Calculated properties

formula  symmetry  system  theory  remark  result
layered lithium cobalt oxide  -  -  derived from r2SCAN+U and from harmonic phonons (PBEsol)  -  CV per unit volume at 298 K from PBEsol harmonic phonons 3.75 MJ/(m³·K)
ordered CoAs0.5P1.5  P21  -  r2SCAN, of the electrons alone, at long wavelengths  -  real part of the refractive index 4.721; birefringence magnitude 0.191
Cs2 K2 O4 Ti1  I-42m  -  r2SCAN+rVV10  -  mass density 3.28 g cm⁻³; energy above the convex hull of competing phases 73 meV/atom; E_coh per atom 4.41 eV atom⁻¹
F1 Lu1 O3 Zr1  P21  -  DFT (r2SCAN)  -  mass density 7.46 g cm⁻³; energy above the convex hull of competing phases 35 meV/atom; E_coh per atom 7.15 eV atom⁻¹
As1 Ra1 S3  P21/c  -  hybrid DFT (HSE06)  -  theoretical band gap 3.3 eV
Br6 Cd2 Hg1  C2/m  -  r2SCAN+rVV10  -  net magnetization 0.0 Bohr magnetons per atom
O21 P6 Si1 Th2  P63/m  -  DFT (r2SCAN)  without LO-TO splitting  top zone-centre optical mode 1286 cm-1
Au1 S2 Ta1  P63/mmc  temperature: 300  Boltzmann equation in PET-MAD, on a structure that the potential relaxed and DFT didn't  -  MLIP-BTE fraction of phonon thermal conductivity arising from intermode tunneling at 300 K 0.0 %; fractional four-phonon scattering rate Γ4/Γ_tot of heat-carrying phonons at 300 K from the Boltzmann transport equation (BTE) using an ML interatomic potential 17 %; MFP below which phonons contribute 50% of κ_lat at 300 K (ML potential, BTE) 133.8 nm
Li1 P4 Zr3  I4/mmm  -  DFT-PBEsol  -  mean atomic volume 18 Å³ per atom
Nb1 S6 Zr1  Pm  -  hybrid DFT (HSE06)  -  theoretical band gap 1.0 eV
TiP-type zirconium monoarsenide  -  -  DFT (r2SCAN)  -  spin polarization of the current (negative for minority spin) 0.0 %; minimum plasma energy ħω_p over all directions 2.33 eV; intraband plasma frequency maximised over crystal directions 3.22 eV; ρλ 27.2 10⁻¹⁶ Ω m²; resistivity–mean free path product along the most favorable axis 23.7 10⁻¹⁶ Ω m²; (ρλ)_max (worst axis) 38.5 10⁻¹⁶ Ω m²
Ge1 I2 La2  P-3m1  -  HSE06 with spin-orbit coupling  -  HSE06 spin-splitting energy ΔE at the CBM 0.000 meV; HSE06 band-gap energy (SOC included) 0.44 eV; HSE06 spin-splitting energy ΔE at the VBM 0.000 meV; HSE06 k-linear spin-splitting coefficient at the CBM 0.00 eV Å; HSE06 Rashba coefficient αR at the VBM 0.00 eV Å; difference between the minimum direct gap and the fundamental gap (HSE06+SOC) 0.17 eV
Al2 N4 Sr3  Pnna  -  r2SCAN with independent particles and HSE06's gap, at 589 nm  -  optical birefringence at λ = 589 nm (provided ħω is below the direct bandgap) 0.018; refractive index at 589 nm (for photon energies below the direct gap) 2.28
Cu2BeZn  Fm-3m  -  r2SCAN, from the optical spectrum  -  Drude plasma frequency 9.62 eV
As1 Se3 Sn4  Pm-3m  -  DFT (r2SCAN)  -  E_form -0.3 eV atom⁻¹
As1 Li1 Se2  Cc  -  r2SCAN, of the electrons alone  -  real part of the refractive index 3.075; birefringence magnitude 0.653